Crystal, Method, Remark, Result
amorphous Fe56Ni27B17, r²SCAN, a learned potential made the glass, harmonic heat capacity at 100 K 0.237 J g⁻¹ K⁻¹; harmonic heat capacity at 150 K 0.332 J g⁻¹ K⁻¹; harmonic heat capacity at 200 K 0.388 J g⁻¹ K⁻¹; harmonic heat capacity at 250 K 0.421 J g⁻¹ K⁻¹; harmonic heat capacity at room temperature 0.443 J g⁻¹ K⁻¹; harmonic heat capacity at 400 K 0.468 J g⁻¹ K⁻¹
"Ge–Te–Se glass (19 at.% Ge, 26 at.% Te and 55 at.% Se)", r²SCAN+rVV10, a learned potential made the glass, harmonic heat capacity at 500 K 0.271 J g⁻¹ K⁻¹; harmonic heat capacity at 600 K 0.272 J g⁻¹ K⁻¹
aluminum yttrium boron oxynitride glass (Al0.74Y0.16B0.1O0.614N0.59), r²SCAN+rVV10, a learned potential made the glass, harmonic heat capacity at 100 K 0.202 J g⁻¹ K⁻¹; harmonic heat capacity at 150 K 0.346 J g⁻¹ K⁻¹; harmonic heat capacity at 200 K 0.474 J g⁻¹ K⁻¹; harmonic heat capacity at 250 K 0.580 J g⁻¹ K⁻¹; harmonic heat capacity at room temperature 0.663 J g⁻¹ K⁻¹; harmonic heat capacity at 400 K 0.780 J g⁻¹ K⁻¹
La21.9Al20.2O47.5N10.4 glass, r²SCAN+rVV10, a learned potential made the glass, harmonic heat capacity at 100 K 0.182 J g⁻¹ K⁻¹; harmonic heat capacity at 150 K 0.266 J g⁻¹ K⁻¹; harmonic heat capacity at 200 K 0.331 J g⁻¹ K⁻¹; harmonic heat capacity at 250 K 0.380 J g⁻¹ K⁻¹; harmonic heat capacity at room temperature 0.416 J g⁻¹ K⁻¹; harmonic heat capacity at 400 K 0.464 J g⁻¹ K⁻¹
"In–As–Te glass (12 at.% In, 38 at.% As and 50 at.% Te)", r²SCAN+rVV10, a learned potential made the glass, harmonic heat capacity at 100 K 0.183 J g⁻¹ K⁻¹; harmonic heat capacity at 150 K 0.208 J g⁻¹ K⁻¹; harmonic heat capacity at 200 K 0.219 J g⁻¹ K⁻¹; harmonic heat capacity at 250 K 0.224 J g⁻¹ K⁻¹; harmonic heat capacity at room temperature 0.228 J g⁻¹ K⁻¹; harmonic heat capacity at 400 K 0.231 J g⁻¹ K⁻¹
Sn0.39Ga0.22Zn0.22Al0.17Ox glass, r²SCAN+rVV10, a learned potential made the glass, harmonic heat capacity at 100 K 0.182 J g⁻¹ K⁻¹; harmonic heat capacity at 150 K 0.276 J g⁻¹ K⁻¹; harmonic heat capacity at 200 K 0.351 J g⁻¹ K⁻¹; harmonic heat capacity at 250 K 0.408 J g⁻¹ K⁻¹; harmonic heat capacity at room temperature 0.450 J g⁻¹ K⁻¹; harmonic heat capacity at 400 K 0.506 J g⁻¹ K⁻¹
Si0.56Ca0.44Ox glass, r²SCAN+rVV10, a learned potential made the glass, harmonic heat capacity at 100 K 0.294 J g⁻¹ K⁻¹; harmonic heat capacity at 150 K 0.447 J g⁻¹ K⁻¹; harmonic heat capacity at 200 K 0.565 J g⁻¹ K⁻¹; harmonic heat capacity at 250 K 0.658 J g⁻¹ K⁻¹; harmonic heat capacity at room temperature 0.733 J g⁻¹ K⁻¹; harmonic heat capacity at 400 K 0.841 J g⁻¹ K⁻¹
indium zinc oxide glass (In0.86Zn0.14O1.43), r²SCAN+rVV10, a learned potential made the glass, harmonic heat capacity at 500 K 0.425 J g⁻¹ K⁻¹; harmonic heat capacity at 600 K 0.436 J g⁻¹ K⁻¹